DFT results

Formula, Symmetry, Case, Method, Remark, Result
ordered In0.5Al0.25Ga0.25Se, "P1, triclinic", -1.6% biaxial strain in the (001) plane, DFT (r2SCAN), without LO-TO splitting, highest phonon wavenumber at q = 0 (without LO–TO splitting) 389 cm⁻¹
Mg2Sn3PbAs4, "Pm, monoclinic", -, DFT (r2SCAN), -, longitudinal sound speed in the polycrystalline material 3.583 km/s; transverse acoustic velocity vT in polycrystalline form 2.041 km/s; Debye temperature from elastic constants 231.3 K
Mg2ZnBe3As3H3, R3, -, PET-OMat-S (machine-learned potential), doubtful: the cell and its end members may not have kept one structure, formation energy referenced to the P3m1 phases of MgBeAsH and ZnBeAsH 1.915 meV per atom
Ir4Co, "R-3m, rhombohedral", -, hybrid DFT (HSE06), -, net magnetic moment μ 0.43 Bohr magnetons per atom
TlAlNP, "Pmc21, orthorhombic", -, PET-OMAD-S (machine-learned potential), -, wavenumber of the lowest-lying optical phonon at the Brillouin zone centre (negative if imaginary) 48.89 cm⁻¹
ScInO3, R-3, -, DFT-PBEsol, doubtful, hole effective mass mh* harmonically averaged over directions 1.774 m_0
Cs5AgCl4, "I4/mmm, tetragonal", -1.6% uniaxial strain along [001], hybrid DFT (HSE06), -, theoretical minimum direct band gap 1.898 eV; strain energy per atom 0.886 meV per atom; stress along the uniaxial loading direction (positive for tension) -0.398 GPa
BaAgZnIn, R3m, -, PET-OMAD-S (machine-learned potential), -, wavenumber of the lowest-lying optical phonon at the Brillouin zone centre (negative if imaginary) 62.13 cm⁻¹